DFT results

We ran at 0 K, r2SCAN on La2AcTa3O12 [Cmc21] and found that its largest clamped electro-optic coefficient is 17.08 pm/V, its clamped Pockels figure of merit n³r maximised over direction is 173.6 pm/V and its max. n³r^S/ε (ε parallel to the field) is 3.62 pm/V.
When SrCaSb2S4F2 [P21] is calculated with at 0 K, r2SCAN+rVV10, the largest clamped electro-optic coefficient is 30.03 pm/V, the maximum n³r (clamped) is 726.0 pm/V and the maximum clamped electro-optic figure of merit n³r/ε (ε along the field) is 41.16 pm/V.
When Be2B3N7 [P-62m] is calculated with at 0 K, r2SCAN+rVV10, the largest clamped electro-optic coefficient is 2.25 pm/V, the maximum n³r (clamped) is 29.2 pm/V and the maximum clamped electro-optic figure of merit n³r/ε (ε along the field) is 3.70 pm/V.
When CaInF3 [R3m] is calculated with at 0 K, r2SCAN, the largest clamped electro-optic coefficient is 3.89 pm/V, the max. n³r^S/ε (ε parallel to the field) is 2.03 pm/V and the clamped Pockels figure of merit n³r maximised over direction is 21.4 pm/V.
We ran at 0 K, the Pockels tensor on AgNbO3 [C2/m] and found that its largest clamped electro-optic coefficient is 0.00 pm/V, its max. n³r^S/ε (ε parallel to the field) is 0.00 pm/V and its clamped Pockels figure of merit n³r maximised over direction is 0.0 pm/V.
We ran at 0 K, r2SCAN+rVV10 on Ba2InVO6 [P4mm] and found that its largest clamped electro-optic coefficient is 4.74 pm/V, its maximum n³r (clamped) is 50.3 pm/V and its maximum clamped electro-optic figure of merit n³r/ε (ε along the field) is 1.55 pm/V.
We ran at 0 K, r2SCAN on NaAgTa2O6 [R3] and found that its largest clamped electro-optic coefficient is 87.44 pm/V, its clamped Pockels figure of merit n³r maximised over direction is 1040.5 pm/V and its max. n³r^S/ε (ε parallel to the field) is 4.98 pm/V.
We ran at 0 K, LDA on LiSi2As3 [Cmc21] and found that its largest clamped electro-optic coefficient is 7.44 pm/V, its maximum n³r (clamped) is 335.2 pm/V and its max. n³r^S/ε (ε parallel to the field) is 22.00 pm/V.
We ran at 0 K, r2SCAN on As2TeS2 [Pnn2] and found that its largest clamped electro-optic coefficient is 10.61 pm/V, its maximum n³r (clamped) is 254.9 pm/V and its max. n³r^S/ε (ε parallel to the field) is 21.93 pm/V.
When InGaSe3S2 [Cc] is calculated with at 0 K, r2SCAN+rVV10, the largest clamped electro-optic coefficient is 22.92 pm/V, the maximum n³r (clamped) is 627.1 pm/V and the maximum clamped electro-optic figure of merit n³r/ε (ε along the field) is 33.10 pm/V.
When NaNbO3 [R3c] is calculated with at 0 K, r2SCAN+rVV10, the largest clamped electro-optic coefficient is 41.71 pm/V, the clamped Pockels figure of merit n³r maximised over direction is 433.6 pm/V and the max. n³r^S/ε (ε parallel to the field) is 11.77 pm/V.
When Na2SbAsSe4 [P-1] is calculated with at 0 K, the Pockels tensor, the largest clamped electro-optic coefficient is 0.00 pm/V, the maximum clamped electro-optic figure of merit n³r/ε (ε along the field) is 0.00 pm/V and the maximum n³r (clamped) is 0.00 pm/V.
We ran at 0 K, r2SCAN on NaLaSn2(P2Se6)(P2S6) [P1] and found that its largest clamped electro-optic coefficient is 16.93 pm/V, its clamped Pockels figure of merit n³r maximised over direction is 302.8 pm/V and its max. n³r^S/ε (ε parallel to the field) is 13.75 pm/V.
We ran at 0 K, r2SCAN+rVV10 on NaBa2InTe3 [R3m] and found that its largest clamped electro-optic coefficient is 7.83 pm/V, its maximum n³r (clamped) is 124.2 pm/V and its maximum clamped electro-optic figure of merit n³r/ε (ε along the field) is 9.96 pm/V.
We ran at 0 K, r2SCAN on Li8Mg4Hg3CdP8 [P-4] and found that its largest clamped electro-optic coefficient is 8.67 pm/V, its clamped Pockels figure of merit n³r maximised over direction is 225.4 pm/V and its max. n³r^S/ε (ε parallel to the field) is 12.96 pm/V.
When As2S3 [C2] is calculated with at 0 K, r2SCAN+rVV10, the largest clamped electro-optic coefficient is 7.66 pm/V, the maximum n³r (clamped) is 134.2 pm/V and the maximum clamped electro-optic figure of merit n³r/ε (ε along the field) is 13.74 pm/V.